Computed values

At the r2SCAN+D3(BJ) level, SnRaF6 [R-3] shows a theoretical widest gap near the Fermi level of 6.319 eV and a theoretical gap between filled and empty levels of 6.319 eV.

According to PBEsol, the (010) facet of MoV3 [Cmcm] (t_film = 8.4 Å) has a surface energy of 2.8 J/m².